DFT results

Crystal, Symmetry, System, Theory, Remark, CBM effective mass [m_e], experiment
cubic CdS, F-43m, at 4 GPa, DFT (PBEsol), -, 0.12, "CdS (wurtzite, P63mc) at ambient pressure: electron mass 0.21 m_e (300 K)"
Li4H3Cl, Pm-3m, -, DFT (PBEsol), -, 0.53, -
B2NP, P-4m2, -, DFT (PBEsol), doubtful, 0.31, -
ordered Cs0.25K0.75I, Pm-3m, -, DFT (PBE), -, 0.36, -
ordered Sc0.5In0.5N, P-4m2, -, mBJ, -, 0.35, -
antiperovskite Ca3NSb, -, -1.6% uniaxial strain along [001], RPBE, -, 0.18, -
zinc-blende GaAs, -, +1.5% shear strain between [110] and [001], PBE+D3, doubtful: the gap is so narrow that the bands may be inverted, 0.02, "unstrained GaAs (cubic, F-43m): electron mass 0.067 m_e (300 K)"
chalcopyrite AgAlTe2, -, -, DFT (PBE), -, 0.10, -
Cs2AgBiCl6 double perovskite, Fm-3m, at 4 GPa, MS2, -, 0.38, -
hexagonal Li3P, P63/mmc, -, DFT-LDA, -, 0.29, -
Ga2ScN3, I-4m2, -, TASK, -, 0.28, -
ordered Ge0.5Si0.5O2, I-4, -, DFT (PBEsol), -, 0.55, -
wurtzite BeO, -, at 3 GPa, DFT (PBEsol), -, 0.60, -
zinc-blende AlP, -, +1.6% uniaxial strain along [001], DFT (PBEsol), -, 0.32, -
TiSiO4, F-43m, -, DFT (r2SCAN), -, 3.84, -
Li2PtCl6, Fm-3m, -, SCAN, -, 0.56, -
HfSiC2, R3m, on the lattice of TiSiC2, GLLB-SC, doubtful, 0.50, -
ordered Sc0.25Ga0.5Al0.25N, Cmmm, -, DFT-LDA, -, 0.21, -
KAg3Br4, Pm-3m, -, DFT (PBEsol), -, 0.20, -
rock-salt SrS, Fm-3m, -, DFT (PBE), -, 0.41, -
InAlN2, R3m, -, DFT (PBEsol), -, 0.13, -
half-Heusler TiRhSb, -, -, DFT (r2SCAN), -, 0.65, -
HInO2, Pmn2_1, -, DFT (PBE), -, 0.24, -
ordered Sc0.5Al0.5N, P4/mmm, +3.6% uniaxial strain along [110], DFT-LDA, -, 0.21, -
α-B6O, -, -3% biaxial strain in the (0001) plane, LAK, -, 0.32, -
LuScP2O8, I-4m2, -, AM05, -, 2.80, -
cubic perovskite CsHgF3, -, at 10 GPa, mBJ, -, 0.45, -
Rb2Sb2Al2O7, P-3m1, on the lattice of K2Sb2Al2O7, DFT (PBEsol), -, 0.68, -
KMgAs, P4/nmm, -, DFT (PBE), -, 0.14, -
BeZn2S3, P3m1, +2% biaxial strain in the (10-10) plane, GLLB-SC, -, 0.24, -
cubic BaF2, Fm-3m, -, DFT (PBE), -, 0.48, -
ScYN2, R3m, -, DFT (PBEsol), -, 0.90, -